First-principles data

| Crystal | Symmetry | Case | Method | Remark | Result | measured |
|---|---|---|---|---|---|---|
| gallium aluminum oxide GaAlO3 | R32 | - | SevenNet-l3i5+D3(BJ) (machine-learned potential) | - | E_form -2.5 eV atom⁻¹ | - |
| cobalt selenide CoSe | P63/mmc | under 8 GPa pressure | DFT-PBEsol | without LO-TO splitting | maximum zone-center phonon frequency (no LO-TO splitting) 281 cm^-1 | - |
| Cd-Y-Pd compound CdYPd | P-62m | - | SevenNet-0 (machine-learned potential) | - | lowest q = 0 optical phonon frequency ν_opt (minus sign if imaginary) 48.67 cm^-1 | - |
| niobium molybdenum oxide NbMoO4 | Cm | - | PBE+D3(BJ) | - | E_form -2.1 eV atom⁻¹ | - |
| ruthenium cobalt platinum silicide RuCoPtSi6 | I4mm | - | PET-OMat-S (machine-learned potential) | without LO-TO splitting | maximum zone-center phonon frequency (no LO-TO splitting) 360 cm^-1 | - |
| Ti-Ta-Mo compound TiTaMo2 | Fm-3m | - | EAM (force field) | - | longitudinal wave velocity of the polycrystalline aggregate 5.495 km s⁻¹; transverse acoustic velocity v_T in polycrystalline form 2.856 km s⁻¹; Debye characteristic temperature from elastic data 373.8 K | - |
| tungsten molybdenum telluride W3MoTe8 | Pmm2 | - | rev-vdW-DF2 | doubtful | harmonic average of the effective mass of holes over crystal directions 0.542 mₑ | - |
| zirconium tin selenide ZrSnSe4 | C2/m | under uniaxial strain of +1% in the [001] direction | r2SCAN+D3(BJ) | - | average volume per atom 26 Å^3/atom | - |
| niobium ruthenium oxide NbRu3O8 | Cmmm | - | DFT-PBE | - | E_form -1.4 eV atom⁻¹ | - |
| tungsten iridium oxide WIrO6 | P4/mmm | (100) plane strained biaxially by +1%, remaining dimensions unchanged | PET-MAD-S 1.6 (machine-learned potential) | - | strain energy E_s 4.107 meV atom⁻¹; mean biaxial stress (tension positive) 4.833 GPa | - |
| yttrium scandium hafnium oxide YScHf2O7 | C2 | - | DFT-r2SCAN | - | calculated energy gap 5.1 eV | - |
| Ti-Rh-Cu-Al compound TiRh2CuAl8 | Cmmm | - | DFT-PBE | - | cell length a 5.462 angstrom; b lattice parameter 8.874 angstrom; cell length c 8.816 angstrom; ρ 4.143 g/cm³; nearest-neighbor distance averaged over all atoms 2.589 angstrom; smallest first-neighbour distance of rhodium 2.572 angstrom | - |
| zinc indium gallium oxide Zn2InGaO5 | P63/mmc | (0001) in-plane biaxial strain of +4.5% | SevenNet-l3i5 (machine-learned potential) | - | strain energy E_s 31.30 meV atom⁻¹; mean biaxial stress (tension positive) 8.313 GPa | - |
| molybdenum rhenium sulfide Mo3ReS8 | P-6m2 | under 1.5 GPa pressure | PBE+D3(BJ) | - | cell length a 3.129 angstrom; cell length c 23.59 angstrom; ρ 6.063 g/cm³; nearest-neighbor distance averaged over all atoms 2.394 angstrom; smallest first-neighbour distance of rhenium 2.393 angstrom; maximum distance from Re to its first-shell neighbors 2.393 angstrom | - |
| Fe-Co compound Fe13Co3 | P4/mmm | - | DFT-PBE | - | cell length a 5.703 angstrom; cell length c 5.693 angstrom; ρ 8.097 g/cm³; nearest-neighbor distance averaged over all atoms 2.465 angstrom; smallest first-neighbour distance of iron 2.462 angstrom; maximum distance from Fe to its first-shell neighbors 2.474 angstrom | - |
| cubic GaN | - | - | DFT-PBEsol | - | effective mass of electrons 0.16 mₑ | electron mass = 0.15 m_e (zincblende, band edge) |
| MgGeN2 | R3m | - | PBE+D3(BJ) | - | Hill-averaged shear modulus G_H 60.25 GPa; E_VRH 155.8 GPa; C11 227.5 GPa; C12 87.89 GPa; C13 51.16 GPa | - |
| molybdenum chromium nitride Mo3CrN4 | P2/m | (001) in-plane biaxial strain of +3% | DFT-PBEsol | doubtful | maximum distance from Mo to its first-shell neighbors 2.208 angstrom; relative change in the (001) interplanar spacing -1.584 % | - |
| Pb2SSe | R3m | - | DFT-PBE | - | cell length a 4.775 angstrom; cell length c 23.45 angstrom; ρ 5.650 g/cm³; nearest-neighbor distance averaged over all atoms 2.908 angstrom; minimum distance from Pb to any other atom 2.886 angstrom | - |
| SnSiGe2 | Fmm2 | - | DFT-PBE | - | electronic density of states near the Fermi level (within about 0.2 eV) 0.048 states/eV per atom | - |
| cesium rubidium tantalum oxide Cs2RbTaO8 | I-42m | (001) plane strained biaxially by +3%, remaining dimensions unchanged | SevenNet-0 (machine-learned potential) | - | strain energy E_s 6.622 meV atom⁻¹; mean biaxial stress (tension positive) 1.703 GPa | - |
| scandium yttrium nitride Sc4YN5 | Immm | - | HSE03 | - | calculated minimum direct energy gap 1.302 eV | - |
| tausonite (SrTiO3) | - | under 12 GPa pressure | DFT-PBE | - | cell length a 3.861 angstrom; ρ 5.295 g/cm³; nearest-neighbor distance averaged over all atoms 2.090 angstrom; smallest first-neighbour distance of oxygen 1.930 angstrom; maximum distance from O to its first-shell neighbors 1.930 angstrom; ΔV/V -6.002 % | SrTiO3 (Pm-3m) at ambient pressure: density = 5.13 g/cm³ (synthetic); SrTiO3 (cubic perovskite, Pm-3m) at ambient pressure: a = 3.905 Å (bulk) |
| Mo2Se3Te | P3m1 | (0001) in-plane biaxial strain of +0.8% | PET-MAD-S 1.6+D3(BJ) (machine-learned potential) | - | strain energy E_s 1.454 meV atom⁻¹; mean biaxial stress (tension positive) 1.331 GPa | - |